- (1 1 1)-oriented TaH2 surface in Fm-3m, No. 225, 20.8 Å film: r2SCAN meta-GGA DOS near EF (about ±0.2 eV) 0.315 states/eV per atom